First-principles data

When Li2TeS3(010) surface in P21/c (17.0 Å thick film) is calculated with PBEsol, the average nearest-neighbor distance is 2.419 Å, the separation of the film's two opposite outermost atomic planes is 18.10 Å and the minimum nearest-neighbour distance is 2.300 Å.
We ran optPBE-vdW on a sheet of In5GaSe3S3 in Cm (1 layer) and found that its CBM effective mass is 0.21 m_e.
When zircon-type bismuth orthovanadate(100) surface (3.7 Å thick film) is calculated with rev-vdW-DF2, the valence band maximum below the vacuum level is 7.6 eV.
When La4Ce2CoSn2 in Amm2 is calculated with AM05+SOC (remark: doubtful: it includes the strain energy of another functional's geometry), the enthalpy of mixing ΔH_mix from the P-62m end members La6CoSn2 and Ce6CoSn2 is 58.77 meV/atom.
We ran PBEsol on Zr2Pd3NiAl2 in P3m1 and found that its near-Fermi-level density of states (DOS, window half-width ≈ 0.2 eV) is 0.639 states/eV per atom, its Hill-averaged shear modulus GH is 56.02 GPa, its Young's modulus E in the Hill approximation is 150.6 GPa, its elastic tensor component C11 is 242.5 GPa, its elastic tensor component C12 is 131.5 GPa and its elastic tensor component C13 is 111.3 GPa.
When BaCaTe4(100) surface in P4/nbm (6.9 Å thick film) is calculated with PBEsol, the computed minimum direct band gap is 1.241 eV.
We ran rVV10 on W2SeTe3 in Pm and found that its computed E_gap is 0.0 eV.
When La2Rh3Ge in R-3m is calculated with HSE12, the near-Fermi-level density of states (DOS, window half-width ≈ 0.4 eV) is 0.359 states/eV per atom.
When a Se_Ge center (site 2 of 2) in Ag4CdGe2S7 in Cc (site fraction 1/4) is calculated with HSE06, the energy of substitution is 2.9 eV.
We ran HISS on a sheet of HfTi2Te6 in P-31m (1 layer) and found that its computed E_gap is 0.0 eV.
We ran r2SCAN on chalcopyrite CuBS2 and found that its elastic tensor component C44 is 87.50 GPa, its Poisson's ratio (Hill) is 0.262, its polycrystalline longitudinal elastic wave velocity vl is 7.245 km/s, its transverse acoustic velocity vT in polycrystalline form is 4.112 km/s and its θD^el is 564.1 K.
When Heusler ZrNi2Ga in Fm-3m is calculated with MGGAC, the near-Fermi-level density of states (DOS, window half-width ≈ 0.4 eV) is 0.705 states/eV per atom.
When a neutral Si_Pt center (site 2 of 3) in Ca2MgPt4Si3 in P-4m2 (30-atom supercell) is calculated with r2SCAN, the near-Fermi-level density of states (DOS, window half-width ≈ 0.4 eV) is 0.440 states/eV per atom.
When MgCdS2(010) surface in Pmmn (7.9 Å thick film) is calculated with WC (remark: doubtful: it includes the strain energy of another functional's geometry), the surface energy per unit area is 0.5 J/m^2.
When TaNb2(010) surface in Cmmm (13.9 Å thick film) is calculated with r2SCAN, the electron work function is 4.7 eV.
When a Si_As center (site 1 of 2) in Al3PAsSb in P3m1 (site fraction 1/8) is calculated with HSE06, the energy of substitution is 2.1 eV.
We ran optPBE-vdW on YbZnSn(10-10) surface in P63mc (11.9 Å thick film) (remark: doubtful: it includes the strain energy of another functional's geometry) and found that its surface energy per unit area is 1.2 J/m^2.
When AgNi2GaF8 in Cmmm is calculated with MGGAC, the largest on-site spin moment is 1.801 μB.
When Ca2Ag in P-62m is calculated with PET-OMat-S (machine-learned potential), the Hill-averaged shear modulus GH is 12.31 GPa, the Young's modulus E in the Hill approximation is 32.23 GPa, the elastic tensor component C11 is 41.75 GPa, the elastic tensor component C12 is 19.91 GPa, the elastic tensor component C13 is 23.31 GPa and the elastic tensor component C33 is 36.59 GPa.
We ran SOGGA on NpOSe in P4/nmm and found that its largest on-site spin moment is 3.184 μB.
When Ba2Sr2P2O(100) surface in I4/mmm (7.2 Å thick film) is calculated with PBEsol, the surface energy per unit area is 0.9 J/m^2.
We ran r2SCAN on Sr2LaAg6(10-10) surface in P6/mmm (14.2 Å thick film) and found that its near-Fermi-level density of states (DOS, window half-width ≈ 0.2 eV) is 0.524 states/eV per atom.
When Sc4ZrZn in P4/mmm is calculated with PBEsol, the bulk modulus B0 is 67 GPa.
We ran r2SCAN on a sheet of Hf2S3Te in C2/m (1 layer) (remark: doubtful) and found that its E_vac − E_CBM is 5.0 eV.
We ran LDA+U on a two-dimensional crystal of PuOI in P4/nmm (2-layer) and found that its largest on-site spin moment is 5.181 μB.
We ran AM05 on AgZn2MnS4 in I-42m and found that its near-Fermi-level density of states (DOS, window half-width ≈ 0.4 eV) is 0.294 states/eV per atom, its spin polarisation in the vicinity of the Fermi level is 97.53 % and its largest on-site spin moment is 3.741 μB.
We ran r2SCAN on Hf2Nb2Ta3TiC8 in P1 and found that its ΔEf is -0.9 eV per atom.
We ran r2SCAN on a neutral V_Y center (next to 4 Se and 2 Te) in Y2TeSe in P4mm (32-atom supercell) and found that its near-Fermi-level density of states (DOS, window half-width ≈ 0.4 eV) is 0.475 states/eV per atom.
We ran r2SCAN on Cs4SSe in R-3m and found that its unit-cell parameter a is 5.868 Å and its cell length c is 28.77 Å.
When a Hf_V center in MgV2O4 in I41/amd (site fraction 1/8) is calculated with r2SCAN, the near-Fermi-level density of states (DOS, window half-width ≈ 0.4 eV) is 0.270 states/eV per atom, the spin polarisation in the vicinity of the Fermi level is 44.99 %, the total magnetization of the cell is 3 μB and the largest on-site spin moment is 1.730 μB.
When Sn substituting for Bi in Cs4Au2AsBi in Amm2 (1 in 4) is calculated with SevenNet-l3i5 (machine-learned potential), the energy of substitution is 0.6 eV.
We ran WC on Cs2CdGeTe4(100) surface in I-42m (13.5 Å thick film) and found that its E_vac − E_CBM is 4.0 eV.